First-principles data

compound & space group & theory & result \\
\hline
rhombohedral MgCdHg$_3$S$_5$ & R3m, No. 160 & DFT (r2SCAN) & theoretical energy gap 0.5 eV \\
AlBN2 & Cm & HSE12 & theoretical minimum direct band gap 5.196 eV \\